We ran PBEsol on r2SCAN geometries on Sb solute atom at an Te lattice site, coherent TB on (111), in CdTe (space group F-43m, No. 216) (rotation twin, q = -1) (remark: not checked against measurements) and found that its dopant segregation energy at the site closest to the fault plane, taken from the side of the polar fault with the lower dopant energy, negative values meaning segregation is favored is 0.014 eV and its dopant segregation energy at the most favorable site near the fault, taken from the side of the polar fault with the lower dopant energy, negative values meaning segregation is favored is 0.008 eV. We ran PBEsol on r2SCAN geometries on Sn_Ga at the (0001) I1 stacking fault in GaN (space group P6_3mc, No. 186) (q = +1) (remark: not checked against measurements) and found that its dopant segregation energy at the site closest to the fault plane, taken from the side of the polar fault with the lower dopant energy, negative values meaning segregation is favored is 0.015 eV and its dopant segregation energy at the most favorable site near the fault, taken from the side of the polar fault with the lower dopant energy, negative values meaning segregation is favored is 0.002 eV. When Au solute atom at an Ta lattice site, coherent TB on (112), in Ta (space group Im-3m, No. 229) (after shear displacement parallel to the boundary plane, starting from the ideal structure) is calculated with PBEsol on r2SCAN geometries (remark: not checked against measurements), the E_seg at the site nearest the fault plane, negative for binding is -0.008 eV. When Mn on W's site at the top of the slip by 1/2[1-11] on (110) in W (space group Im-3m) is calculated with PBEsol on r2SCAN geometries (remark: not checked against measurements; this method finds another magnetic state), the E_seg at the site nearest the fault plane, negative for binding is -0.399 eV.